SnZn4Sb (space group P4/mmm, #123)
functional: HSE06
formation energy: 0.10 eV/atom

HgSnSe2 (space group R3m, #160)
functional: RPA@r2SCAN
formation energy: -0.17 eV/atom

RbNaCu2Se2 (space group P-3m1)
functional: WC
remark: doubtful: it includes the strain energy of another functional's geometry
formation energy: -0.62 eV/atom

WYN3 (space group P21/m, #11)
functional: PBEsol
formation energy: -1.08 eV/atom